compound & space group & system & functional & remark & result \\
\hline
cubic Ir & #225 & N_i at the pure edge dislocation, b = (1/2)⟨110⟩,, Burgers vector 1/2⟨110⟩, line along ⟨112⟩, glide plane (111), one defect per 9.4 Å of line & DFT-PBEsol & - & N nearest-neighbour distance in bulk 1.89 Å; Löwdin charge of N in the bulk -0.59 e \\
cubic C1 Si1 & #216 & N_C at the C core of the Lomer edge dislocation, Burgers vector 1/2⟨110⟩, line along ⟨110⟩, glide plane (001), core structure: 5/7 ring, one defect per 12.3 Å of line & DFT-r2SCAN & the crystal between the cell's cores is strongly sheared & d$_{NN}$(N) at the dislocation core, q = +1 1.79 Å; Löwdin charge on N at the dislocation core in charge state +1 -0.89 e; distance from the dislocation core center to the most stable site, q = +1 2.7 Å; excess Voronoi volume, in the undecorated dislocation core, of the lowest-energy site for defect charge +1 -13.3 % \\